DFT results

[RPBE ΔSCF on r2SCAN+rVV10 geometries] Ru(0001)-(2×2) with 0.25 ML of O in hcp sites, Cl atom (in ClP; bonded to P) of reacted PCl3 (split into ClP (on O and Ru) and 2 × Cl (on Ru)), surface concentration Γ = 0.99 nm⁻² (remark: its lab check passed, but had no case like this; other products may be lower): Cl 2p3/2 BE (vs. E_F, one-point calibration to experiment) = 198.62 eV
[HSE06 ΔSCF on r2SCAN+rVV10 geometries] clean (0001) face of Al2O3 in the alpha phase, Cl atom (bonded to Al, and to Al of the surface) of intact adsorbed AlMe2Cl, surface concentration Γ = 0.73 nm⁻² (remark: its lab check passed, but had no case like this): binding energy E_b of the chlorine 2p3/2 level with respect to the vacuum level of the surface without adsorbates (calibrated to one measured line) = 204.87 eV